Simulation summary

Within r2SCAN, Li25Zr12CN23 (space group P1) is found to have a cell volume per atom of 10.0 A^3/atom.
Gd3ZnO (310) (space group Pm-3m) was studied in r2SCAN+rVV10, where its E_surf equals 1.21 J/m^2.
Sn3O4 (space group P2_1/c) was studied in r2SCAN+rVV10, where its cell volume per atom equals 16.1 A^3/atom.
PrRh4B4 (space group P4_2/nmc) was studied in r2SCAN, where its incompressibility equals 235 GPa.
Within r2SCAN+rVV10, Zn3In3GaAl3SnSbN12 (space group P1) is found to have a theoretical minimum direct band gap of 1.02 eV.
Y4Mg3Si2 (space group P2/m) was studied in r2SCAN, where its incompressibility equals 52 GPa.
Within r2SCAN, the (100) surface of Ag15Ge2P15N32 (space group P1) (remark: may be polar) is found to have an E_surf of 1.36 J/m^2.
Mg5Te4S (space group I-4m2) was studied in r2SCAN+rVV10, where its mass density equals 3.57 g/cc, its signed distance to the hull of all other phases (positive above) equals 38 meV/atom and its crystal binding energy relative to isolated atoms equals 3.34 eV/atom.
MnAu3Pb2Sn2 (space group P-3m1) was studied in r2SCAN, where its site magnetic moment (max.) equals 4.06 Bohr magnetons, its μ_0M_s equals 0.25 T, its Fermi-level spin polarization magnitude equals 3 % and its lowest energy among non-FM spin configurations, referenced to FM equals 40 meV per magnetic atom.
Within r2SCAN, Cs4SnSe4 (space group Pnma) is found to have a mass density of 4.07 g/cc, a signed distance to the hull of all other phases (positive above) of -45 meV/atom and a crystal binding energy relative to isolated atoms of 3.04 eV/atom.
Ba16Cu7ThHfTe7O48 (space group P4/mmm) was studied in r2SCAN+U (remark: the magnetic order is undecided), where its μ_0M_s equals 0.01 T and its lowest energy among non-FM spin configurations, referenced to FM equals -11.7 meV per magnetic atom.
Within r2SCAN, Pt4Ag3Au5 (space group P-3m1) is found to have a shear modulus G of 32 GPa and a tensile modulus of 90 GPa.
Within r2SCAN, Pt10As3Te17 (space group Cm) (no spin) is found to have a theoretical band gap Eg of 0.00 eV.
spinel HgAl2S4 was studied in HSE06, where its theoretical band gap Eg equals 2.41 eV.
Cs2BaTa2O7 (001) (space group I4/mmm) was studied in r2SCAN+rVV10, where its VBM depth below vacuum equals 3.29 eV.
The dilute limit of Cu doping in Hf2NbWC4 (space group R-3m) was studied in r2SCAN, where its dissolution energy of copper equals 3.07 eV, its solution energy of Cu at the solubility limit equals 3.07 eV, its ΔV_rel(Cu) equals 8.5 Å^3 and its enthalpy of solution at saturation relative to that from the pure element equals 0.00 eV.
Within HSE06, Pd2S3 (space group Pmmn) is found to have a theoretical band gap Eg of 1.07 eV.
The (010) surface of Sr3Ti4O11 (space group Cmmm) (on: cation) was studied in r2SCAN, where its adsorption energy for NH3 bound to a cationic metal or metalloid centre equals -1.05 eV.
Within r2SCAN+rVV10, the (010) surface of PtRuP8F24 (space group Cmm2) is found to have an E_surf of 0.10 J/m^2.
GeSi4H2 (space group P-3m1) was studied in HSE06, where its theoretical band gap Eg equals 1.39 eV.
CuAlF6 (space group C2/m) was studied in r2SCAN+rVV10, where its mass density equals 3.90 g/cc, its signed distance to the hull of all other phases (positive above) equals 141 meV/atom and its crystal binding energy relative to isolated atoms equals 4.31 eV/atom.
Within r2SCAN, NdMnGe (space group P4/nmm) is found to have a shear modulus G of 54 GPa and a tensile modulus of 131 GPa.
TaNCl2 (space group C2/m) was studied in r2SCAN+rVV10, where its mass density equals 4.71 g/cc, its signed distance to the hull of all other phases (positive above) equals 56 meV/atom and its crystal binding energy relative to isolated atoms equals 5.40 eV/atom.
Within r2SCAN, Zr5CN4 (101) (space group C2/m) is found to have an E_surf of 1.65 J/m^2.
Al2HfO5 (space group Cmcm) was studied in r2SCAN, where its formation enthalpy equals -3.40 eV/atom.
Within HSEsol, Ba24In15BiP32 (space group P1) is found to have a theoretical band gap Eg of 1.20 eV.
Tl2Hf2O5 (100) (space group P-1) was studied in r2SCAN, where its VBM depth below vacuum equals 5.04 eV.
Al2Te3 (201) (space group Cc) was studied in r2SCAN+rVV10, where its E_surf equals 0.44 J/m^2.
TaWTcC2N (space group Pmm2) was studied in r2SCAN, where its mass density equals 13.42 g/cc, its signed distance to the hull of all other phases (positive above) equals 77 meV/atom, its crystal binding energy relative to isolated atoms equals 7.49 eV/atom and its Fermi-level density of states equals 0.24 per eV per atom.
PtCu2Ag5 (111) (space group P4/mmm) was studied in r2SCAN, where its E_vac − EF equals 4.48 eV.
Ca4IrIn (space group F-43m) was studied in PBEsol, where its cell volume per atom equals 28.2 A^3/atom.
ScTa3O9 (space group Pmc2_1) was studied in r2SCAN, where its EST (hole) equals 0.68 eV and its hole polaron level depth (ε_pol − E_VBM) equals 1.92 eV.